Computed values

Calculations on a (001)-oriented surface of naquite (iron monosilicide) (4.4 Å film) with r2SCAN (remark: doubtful: it includes the strain energy of another functional's geometry) yield a surface formation energy of 2.7 J m-2.

With r²SCAN+rVV10, we obtain for an isolated sheet of niobium diselenide (NbSe$_{2}$) [P6$_{3}$/mmc] (5 layers) a theoretical band gap E$_{g}$ of 0.0 eV. Experiment gives bulk NbSe2 (2H, P63/mmc) a band gap of 0 eV (a metal, no gap).